Calculations on the (001) surface of V4AgTe8 (space group F-43m) (16.3 Å film) with HSE06 yield a density of states N(E) averaged over approximately EF ± 0.2 eV of 0.219 states/eV per atom, a spin polarization ratio near the Fermi energy of -55.95 % and a maximum local spin moment of 2.085 μB.

With r2SCAN, we obtain for neutral interstitial N in Cd1 Cs1 N3 O6 (space group R3) (33-atom supercell, referenced to the pure elements) an E_f of 2.47 eV.

Calculations on K substituting for Cs (9-fold site) in Cs3HSe2O8 (space group C2/m) (1 in 6) with HSE06 (remark: doubtful: the cells may differ in a second way, such as a distortion that only some of them made, so their differences needn't come from the stated change) yield a calculated widest DOS gap near the Fermi level EF of 5.760 eV and a calculated energy gap between occupied and unoccupied states of 5.760 eV.

With HSE06, we obtain for Nb7 Ti1(100) (space group I4/mmm) (film thickness 6.9 Å) a density of states N(E) averaged over approximately EF ± 0.2 eV of 0.982 states/eV per atom.